First-principles data

compound  case  method  remark  result
gaseous CHCCHCCO  -  PBE0-D3(BJ)  -  permanent electric dipole moment 2.83 D; ε_HOMO -7.06 eV; computed frontier orbital energy gap 3.88 eV; zero-point vibrational energy (ZPVE) 125.5 kJ mol⁻¹; entropy S°(T) at T = 298 K 319 J/(mol K)
gaseous GeH2ClSiCl3  -  ωB97X-D3(BJ)  -  permanent dipole moment 1.72 D
gaseous RhH(C2H4)2(acac)(SH)  acac: acetylacetonate  ωB97X-D3(BJ)  -  permanent dipole moment 4.20 D
gaseous IrH(EtCp)Cl(CO)  -  ωB97X-D3(BJ)  -  permanent dipole moment 5.68 D
gaseous SnClI  -  ωB97X-D3(BJ)  -  permanent dipole moment 2.89 D
gaseous Ti(N(CH3)2)2(CH3)Cl  -  ωB97X-D3(BJ)  -  permanent dipole moment 3.64 D
gaseous In2(CH2SiMe3)4(dmae)2 (CH2SiMe3 has SMILES C[Si](C)(C)[CH2-])  from the C2/c crystal, 2 f.u. per primitive cell  rev-vdW-DF2  -  total dipole moment 1.43 D; mean In-O bond length 2.232 Å; mean In-C bond length 2.190 Å; mean In-N bond length 2.630 Å
gaseous TaH4Cp  -  ωB97X-D3(BJ)  -  permanent dipole moment 4.16 D
gaseous Cr(C15H39N4Si3) (C15H39N4Si3 has SMILES C[Si](C)(C)[N-]CCN(CC[N-][Si](C)(C)C)CC[N-][Si](C)(C)C)  from the P21/c crystal, 4 f.u. per primitive cell  rev-vdW-DF2  -  total dipole moment 2.48 D; mean Cr-N bond length 1.980 Å
gaseous Rh(SiH2Cl)(CO)4  -  ωB97X-D3(BJ)  -  permanent dipole moment 2.41 D
gaseous Hf(CH3CH2O)(CH3O)3  -  ωB97X-D3(BJ)  -  permanent dipole moment 0.55 D
gaseous CrO(NH2)(OH)Cl2  -  ωB97X-D3(BJ)  spin-contaminated; hybrids probably favor this open-shell state too much  permanent dipole moment 4.38 D
gaseous NbH2(SiHCl2)Cp2  -  ωB97X-D3(BJ)  -  permanent dipole moment 6.21 D
gaseous C8H18Cl2N2Sb2 (SMILES CC(C)(C)[N]1[Sb]2([Cl])=[Sb]1([Cl])[N]2C(C)(C)C)  from the P21/c crystal, 12 f.u. per primitive cell  rev-vdW-DF2  the crystal's bond lengths may be wrong, to judge by measurements  total dipole moment 4.88 D; mean Sb-Cl bond length 2.441 Å; mean Sb-N bond length 2.048 Å; mean Sb-Sb bond length 3.184 Å
gaseous Mo((CH3)3CN)2(NH2NH)Cl  -  ωB97X-D3(BJ)  -  permanent dipole moment 4.12 D
gaseous Ru(Si(OH)3)2(cymene)  cymene: p-cymene  ωB97X-D3(BJ)  -  permanent dipole moment 2.31 D
gaseous W(CH3)2F4  -  ωB97X-D3(BJ)  -  permanent dipole moment 1.30 D
gaseous Hf(SiCl3)(NMe2)3  name: tris(dimethylamido)(trichlorosilyl)hafnium  ωB97M-V without VV10//ωB97X-D3(BJ)  -  total dipole moment 5.94 D
gaseous Pt(CH3)(cod)Br  cod: 1,5-cyclooctadiene  ωB97X-D3(BJ)  -  permanent dipole moment 6.79 D
gaseous WBr2I3  -  ωB97X-D3(BJ)  -  permanent dipole moment 1.15 D
gaseous WH3(CH3)3  -  ωB97X-D3(BJ)  -  permanent dipole moment 2.18 D
gaseous Ru(NH2NH)(MeCp)  -  ωB97X-D3(BJ)  -  permanent dipole moment 2.57 D
gaseous W(CH3CH2O)Cl5  -  ωB97X-D3(BJ)  -  permanent dipole moment 4.67 D
gaseous TiC8Cl3H17N2, the monomer of Ti2(iPr-amd)2Cl6  from the crystal with space group P21/c, 2 formula units per primitive cell  rev-vdW-DF2  -  total dipole moment 6.84 D; lowest harmonic vibrational frequency 16 1/cm